{"compound": "Pb4SnS5", "space_group": "I4/m", "system": "(110) surface, 6.6 Å film", "method": "HISS", "E_vac − E_VBM [eV]": 4.6}
{"compound": "Ba2Pt6GeAs", "space_group": "R-3m, no. 166", "system": "Pb atom occupying an As lattice site (Pb(As)), on 1 of 4 sublattice sites", "method": "hybrid DFT (HSE06)", "energy of substitution [eV]": 2.2}
{"compound": "ordered CsLiCd0.5Hg0.5Se2", "space_group": "C222, no. 21", "method": "N12", "conduction-band effective mass [m0]": 0.18}
{"compound": "MnAl6", "space_group": "Cmcm, no. 63", "system": "Au atom occupying a Mn lattice site (Au(Mn)), on 1 of 4 sublattice sites", "method": "DFT (r2SCAN)", "lattice parameter a [Å]": 7.436, "cell parameter along the b axis [Å]": 6.500, "cell parameter along the c axis [Å]": 8.868, "average distance from the dopant site to its 10 nearest neighbors [Å]": 2.680, "change in cell volume per atom [%]": 2.457}
{"compound": "Ge4Si5C3", "space_group": "P3m1, no. 156", "system": "neutral C vacancy (V(C)) (site 2 of 3), 36 atoms/cell", "method": "SCAN", "density of states within about 0.4 eV of the Fermi energy [states/eV per atom]": 0.228}
{"compound": "Ta16V2N9", "space_group": "C2/m, no. 12", "system": "intermediate pair configuration", "method": "DFT (r2SCAN)", "shortest V–V distance [Å]": 4.218}
{"compound": "Hf4Mn2Fe3Co3", "space_group": "P-1, no. 2", "method": "MACE-MPA-0 (machine-learned potential)", "atomic volume [Å³/atom]": 14}
{"compound": "Mg3AuAg2", "system": "(101) film, t_film ≈ 9 Å, surface ∥ parent {310}_cubic, outermost Ag → Li", "method": "TM", "calculated band gap [eV]": 0.0}
{"compound": "NiBiAsO5", "space_group": "P-1, no. 2", "system": "neutral Ni antisite on the As site (Ni(As)), 32 atoms/cell", "method": "TM", "total spin magnetic moment of the cell [μ_B]": 9, "largest on-site spin moment [μ_B]": 1.620}
{"compound": "Hf3ZrS2Se6", "space_group": "Pm", "system": "sheet, 1 layer", "method": "DFT (LDA)", "conduction band minimum below the vacuum level [eV]": 5.4}
{"compound": "MgPd6Ag5", "space_group": "Cmmm", "system": "(010) surface, 18.0 Å film", "method": "DFT (r2SCAN)", "workfunction [eV]": 4.7}
{"compound": "ScTa2Ga4", "system": "(101) film, about 13 Å thick (on the ordered crystal's own axes), with In for the outermost Ga", "method": "DFT (r2SCAN)", "workfunction [eV]": 4.6}
{"compound": "CaRhN", "space_group": "P4/mmm", "system": "Cl substituting for N, 1 in 8", "method": "DFT (r2SCAN)", "lattice parameter a [Å]": 3.641, "cell parameter along the c axis [Å]": 3.809, "average distance from the dopant site to its 2 nearest neighbors [Å]": 2.233, "change in cell volume per atom [%]": 4.665}
{"compound": "CdPbP2", "space_group": "I-42d", "method": "PET-MAD-S 1.6 (machine-learned potential)", "Hill-averaged shear modulus G_H [GPa]": 22.56, "Young's modulus (Voigt–Reuss–Hill average) [GPa]": 59.71, "elastic constant C11 [GPa]": 74.02, "elastic constant C12 [GPa]": 47.46, "elastic constant C13 [GPa]": 47.46, "elastic constant C33 [GPa]": 74.83}
{"compound": "LuPb2", "space_group": "I4/mmm", "system": "(100) surface, 5.8 Å film", "method": "r2SCAN+SOC", "workfunction [eV]": 3.4}
{"compound": "Au2Cu", "space_group": "I4/mmm", "system": "(001) surface, 11.0 Å film", "method": "EAM (force field)", "specific surface energy [J/m2]": 1.2}
{"compound": "Chevrel-phase Mo3Te4", "system": "Cr atom occupying a Mo lattice site (Cr(Mo)), on 1 of 12 sublattice sites", "method": "DFT (r2SCAN)", "lattice parameter a [Å]": 10.30, "cell parameter along the c axis [Å]": 11.84, "average distance from the dopant site to its 9 nearest neighbors [Å]": 2.681, "change in cell volume per atom [%]": -1.025}
{"compound": "Nb5V", "space_group": "C2/m, no. 12", "system": "(110) face, 6.1 Å thick film", "method": "HISS+SOC", "remark": "doubtful: it includes the strain energy of another functional's geometry", "specific surface energy [J/m2]": 2.6}
{"compound": "CaCo2N2", "space_group": "I4/mcm, no. 140", "method": "DFT-PBEsol", "enthalpy of formation [eV/atom]": -0.4}
{"compound": "Ir3Ni4", "space_group": "I4/mmm, no. 139", "method": "DFT-PBEsol", "density of states within about 0.4 eV of the Fermi energy [states/eV per atom]": 1.538}
{"compound": "HfTi3VN5", "space_group": "Cm, no. 8", "system": "neutral H in an interstitial position (H(i)), 30-atom supercell, referenced to the pure elements", "method": "mBEEF", "remark": "doubtful: it includes the strain energy of another functional's geometry", "formation energy [eV]": 2.2}
{"compound": "CsRbPtC2", "space_group": "P3m1, no. 156", "system": "(11-20) face, 8.2 Å thick film", "method": "DFT (r2SCAN)", "E_vac − E_VBM [eV]": 2.2}
{"compound": "Cd2SnBr6", "space_group": "C2/m, no. 12", "system": "sheet, 2-layer slab", "method": "GLLB-SC", "calculated minimum vertical band gap [eV]": 3.876}
{"compound": "K4H3F", "space_group": "I4/mmm, no. 139", "system": "(100) face, 13.7 Å thick film", "method": "hybrid DFT (HSE06)", "calculated minimum vertical band gap [eV]": 3.995}
{"compound": "palladium disulfide", "space_group": "Pnnm, no. 58", "method": "DFT (LDA)", "density of states within about 0.4 eV of the Fermi energy [states/eV per atom]": 0.536}
{"compound": "Au3In4Sb2", "space_group": "P3m1, no. 156", "system": "neutral Au vacancy (V(Au)) (next to 7 In and 1 Sb), 36-atom supercell, referenced to the pure elements", "method": "r2SCAN+D4", "remark": "doubtful: it includes the strain energy of another functional's geometry", "formation energy [eV]": 1.0}
{"compound": "Sb2Se2Te", "space_group": "R-3m", "system": "As substituting for Se, 1 in 14", "method": "HSE06+D3(BJ)", "remark": "doubtful: it includes the strain energy of another functional's geometry", "energy of substitution [eV]": 0.9}
{"compound": "Ca4Co3NiO4", "space_group": "Fmmm, no. 69", "method": "DFT-PBEsol", "crystal density [g/cm³]": 4.523, "average nearest-neighbor distance [Å]": 1.998, "lattice parameter a [Å]": 7.102, "cell parameter along the b axis [Å]": 7.131, "cell parameter along the c axis [Å]": 13.33, "average nearest-neighbor distance around Ni (CN = 2) [Å]": 1.788}
{"compound": "Co3LiGa2", "space_group": "P4/mmm, no. 123", "method": "hybrid DFT (HSE06)", "density of states within about 0.4 eV of the Fermi energy [states/eV per atom]": 0.253, "spin polarisation in the vicinity of the Fermi level [%]": -21.05, "largest on-site spin moment [μ_B]": 2.217}
{"compound": "Sc6PtSe2", "space_group": "P-62m, no. 189", "system": "neutral interstitial Se (Se(i)), 27 atoms/cell", "method": "DFT-PBEsol", "density of states within about 0.4 eV of the Fermi energy [states/eV per atom]": 0.867}
{"compound": "Y2Zn2Al", "space_group": "P4/mbm, no. 127", "system": "(100) face, 13.8 Å thick film", "method": "r2SCAN+rVV10", "specific surface energy [J/m2]": 1.5}
{"compound": "La2Pd6B", "space_group": "P-3m1", "system": "neutral Pd-on-La antisite, 27-atom cell", "method": "MS0", "density of states within about 0.4 eV of the Fermi energy [states/eV per atom]": 0.329}